DFT results

Formula  System  Functional  Remark  Adsorption energy (negative if bound) [eV]
AlMe3 adsorbed on Si(111), with one CH3 on each top Si atom  molecular adsorption, coverage 0.87 nm⁻²  RPBE-D3//r²SCAN+rVV10  not checked against measurements; counts from the monomer, though the vapour can be largely dimers  -0.41